| formula | symmetry | case | theory | result |
|---|---|---|---|---|
| ordered NiGe₀.₂₅Si₀.₇₅ | #11 | - | r²SCAN | volume 12 Å³/atom |
| SrVN₂ | #129 | - | r2SCAN+rVV10 | magnetic moment 0.0 μB/atom |
| Cu₂SnP | #166 | - | r²SCAN | formation energy 0.1 eV/atom |
| Nd₂NiO₄ | #139 | - | r2SCAN+U | shear modulus 83 GPa; Young's modulus 214 GPa |
| CsNiV3O9 | P-6c2 | - | r²SCAN | formation energy -2.4 eV/atom |
| ThGe | #194 | - | r²SCAN | mean energy of a set of vacancies 2.99 eV |
| Ba2BiInSe5 | Pnma | (100) surface | r2SCAN+rVV10 | surface energy 0.4 J/m2 |
| Hf₅Sb₃As (10-12) surface | #193 | - | r²SCAN | surface energy 1.1 J/m2 |
| Co₃Ga₂Sn | #129 | - | r²SCAN | computed band gap 0.0 eV |
| GeC₁₁F₂₄ | #7 | ISPIN = 1 | rev-vdW-DF2 | volume 14 Å³/atom |
| Al₂GeTe | #122 | - | HSE | computed least direct gap 1.64 eV; density 3.94 g/cm³; energy above competing phases -1 meV/atom |
| V₅Ni₂Ru | #115 | - | r²SCAN | largest atomic moment 0.59 μB; magnetisation 0.29 T; size of the spin polarisation at Fermi level 41 %; lead of parallel spins over the best other order 7 meV per magnetic atom |
| Ni2Cu2Zn3Sn | P63/mmc | - | HSE | volume 14 Å³/atom |
| ZrSiO₄ (100) surface | #141 | - | r²SCAN | surface energy 1.1 J/m2 |
| CmZnPO | R-3m | - | r²SCAN | largest atomic moment 6.35 μB; magnetisation 0.00 T; lead of parallel spins over the best other order -27 meV per magnetic atom |
| Mg₈ZnSe₉ | #156 | - | r2SCAN+rVV10 | density 4.46 g/cm³; energy above competing phases 41 meV/atom; cohesive energy 3.61 eV/atom |